Within RPBE on r²SCAN geometries, substitutional phosphorus on an niobium site in a-Ni₆₀Nb₄₀ (mean over sites) (remark: the same calculation in r2SCAN missed its lab check; a learned potential made the glass; some hops differ from the host atom's; only 1 site gave a value; sites were chosen for an easy hop of the host's atom) is found to have an activation energy of the vacancy hop relative to Nb's own (barrier difference less binding) of -0.62 eV.